r2SCAN+rVV10 run on polar tetragonal (P4mm) PbTiO3(001) slab between the (001) faces of two short-circuited vanadium electrodes, 16 cation planes thick, ending in TiO2 below and PbO above, bcc V strained to fit the film, abrupt single-domain model, polarized away from the top interface, at the interface that the polarization points toward (remark: not checked against measurements; the electrode is strained by up to 7.9%) finished: area-normalised count of contacts from film oxygen to electrode vanadium = 13.3 per nm², shortest O(film)–V(electrode) distance = 1.99 Å, interatomic distance averaged over O(film)···V(electrode) contacts = 1.99 Å, area-normalised count of contacts from film titanium to electrode vanadium = 33.2 per nm², shortest Ti(film)–V(electrode) distance = 2.71 Å, interatomic distance averaged over Ti(film)···V(electrode) contacts = 2.85 Å
r2SCAN+rVV10 run on polar o-phase (Pca21) Hf0.5Zr0.5O2 (111) layer between two grounded V-terminated VN (111) contacts, 6 cation planes thick, ordered alloy, rock-salt VN strained to fit the film, abrupt single-domain model, polarization counted from cubic fluorite, at the interface that the polarization points away from (remark: not checked against measurements; the electrode is strained by up to 6.9%; an electrode reconstructed) finished: area-normalised count of contacts from film oxygen to electrode vanadium = 22.1 per nm², shortest O(film)–V(electrode) distance = 2.07 Å, interatomic distance averaged over O(film)···V(electrode) contacts = 2.17 Å, area-normalised count of contacts from film hafnium to electrode vanadium = 17.7 per nm², shortest Hf(film)–V(electrode) distance = 2.77 Å, interatomic distance averaged over Hf(film)···V(electrode) contacts = 3.30 Å